First-principles data

With PET-OMAD-S (machine-learned potential), we obtain for tetragonal copper tin telluride (Cu3SnTe4) in No. 121 (remark: without LO-TO splitting) a top optical phonon of 190 cm⁻¹.
With EAM (force field), we obtain for orthorhombic NiAg5 intermetallic in No. 65 (remark: without LO-TO splitting) a top optical phonon of 186 cm⁻¹.
With WC, we obtain for AuLi2Zn in F-43m a volume of 14.3 Å³ per atom.
With DFT-HSE06, we obtain for trigonal magnesium manganese mercury telluride (Mg3Mn2HgTe6) in No. 156 (remark: not the ground state) a density of 4.713 g/cm³, a mean distance to the nearest neighbour of 2.791 Å, a lattice constant a of 4.579 Å, a lattice constant c of 22.30 Å and a mean distance from the Te site to its 4 nearest neighbours of 2.799 Å.
With DFT-HSE06, we obtain for orthorhombic Li2CdSiSe2Te2 in No. 42 an energy of formation of -0.78 eV per atom.
Calculations on rhombohedral scandium sulfide (Sc2S3) in No. 167 with evGW@r2SCAN yield a theoretical smallest direct gap of 3.935 eV. As measured, Sc2S3 (Fddd) has a band gap of 2.8 eV.
Calculations on MgSnF6 in R-3 with DFT-PBEsol yield an energy of formation of -2.55 eV per atom.
With SevenNet-0 (machine-learned potential), we obtain for CoNi2 in I4/mmm (-1% biaxial strain in the (001) plane) (remark: without LO-TO splitting) a top optical phonon of 271 cm⁻¹.
Calculations on triclinic ordered LiTe0.25S0.75 in No. 1 with DFT-r2SCAN yield a mean distance from Te to its nearest neighbour of 2.494 Å.
With r2SCAN+D3(BJ), we obtain for tetragonal strontium cadmium molybdenum oxide (Sr2CdMoO6) in No. 87 (remark: without LO-TO splitting) a top optical phonon of 813 cm⁻¹.
With SevenNet-0 (machine-learned potential), we obtain for tetragonal cobalt platinum silicide (CoPtSi4) in No. 123 (at a pressure of 3 GPa) (remark: doubtful: it relaxed to a cell whose proportions differ from the given one's by over 8%) a volume of 14.2 Å³ per atom.
Calculations on trigonal CoCuIn3 intermetallic in No. 156 (+3% biaxial strain in (11-20), no Poisson relaxation) with v2-sregTM yield a density of states within about 0.2 eV of the Fermi level of 0.410 states/eV per atom.
Calculations on TiAl2 in Cmmm with DFT-r2SCAN yield a density of states within about 0.2 eV of the Fermi level of 0.397 states/eV per atom.
Calculations on Pb2Cd2S3Te in R3m with DFT-r2SCAN yield an energy of formation of -0.57 eV per atom.
Calculations on cubic NbOsBi intermetallic in No. 216 with DFT-r2SCAN yield a density of 12.97 g/cm³, a mean distance to the nearest neighbour of 2.735 Å, a lattice constant a of 6.316 Å and a mean distance from the Bi site to its 4 nearest neighbours of 2.735 Å.
With SCAN+rVV10, we obtain for monoclinic Cs2ThCl4IBr in No. 8 a volume of 36.2 Å³ per atom.